{"compound": "La2SrO4", "space_group": "Fd-3m", "system": "temperature: 900, bands: hse06, doping: 21", "method": "Boltzmann transport with scattering in proportion to the density of states (r2SCAN's bands fitted to HSE06's, with spin-orbit coupling)", "n-type Seebeck coefficient S (n = 10²¹ cm⁻³, T = 900 K, τ⁻¹ ∝ DOS) [μV/K]": -44, "Seebeck coefficient at 900 K and a hole concentration of 10²¹ cm⁻³ with a scattering rate proportional to the density of states [μV/K]": 256}
{"compound": "lead metagermanate", "space_group": "R-3", "system": "temperature: 900, bands: hse06, doping: 21", "method": "Boltzmann transport with scattering in proportion to the density of states (r2SCAN's bands fitted to HSE06's, with spin-orbit coupling)", "n-type Seebeck coefficient S (n = 10²¹ cm⁻³, T = 900 K, τ⁻¹ ∝ DOS) [μV/K]": -127, "Seebeck coefficient at 900 K and a hole concentration of 10²¹ cm⁻³ with a scattering rate proportional to the density of states [μV/K]": 26}